Simulation summary

We ran r2SCAN+rVV10 on an N atom (in C6H19HfN4; bonded to H, N and Hf; accepting an H bond from N) of the adsorbed product of the step N-Hf(NEtMe)3* + N2H4 → N-Hf(NEtMe)2(NHNH2)* + HNEtMe (earlier: Hf(NEtMe)4 binds at N-H and loses NEtMe as HNEtMe) on β-Si3N4(0001) termination carrying 6.0 NH2 + 6.0 NH per nm² (coverage 0.67 per nm²) (remark: the product may have lower forms) and found that its bond length N-H is 1.02 Å, its bond length N-N is 1.43 Å, its bond length N-Hf is 2.12 Å, its hydrogen-bond length from H to its acceptor (accepted from N) is 2.13 Å and its height above the adsorbate-free surface's top heavy atom is 2.2 Å.